Simulation summary

Formula & Symmetry & System & Method & Substitution energy [eV] \\
\hline
AuCu$_3$ & P6$_3$/mmc, no. 194 & $\mathrm{Ni_{Cu}}$ defect, site fraction 1/18 & PET-OMat-S (machine-learned potential) & 0.2 \\
Hf$_2$Pt$_2$Se$_5$Te$_3$ & Pm, no. 6 & $\mathrm{As_{Se}}$ defect (site 3 of 5), site fraction 1/10 & rVV10 & 1.2 \\